Calculated properties

Crystal  System  Functional  Remark  Final-state (screening) part of the Si 2p shift (relative to the same atom without the defect) [eV]
monoclinic HfO2(001)/amorphous SiO2 stack  Si atom (bonded to 4 O at 1.57 to 1.88 Å; 1.7 Å from the defect's centre; 3.8 Å into the amorphous SiO2 from the interface) at an O vacancy (charge +2; 4.6 Å into the amorphous SiO2 from the interface) in a stack  PBEsol ΔSCF on HSE06 geometries  atoms' shifts narrowly missed their lab check; one small model of the interface; a final state kept from drawing electrons into an empty level; the frozen core made Si's shifts 12% too large in test molecules  -0.17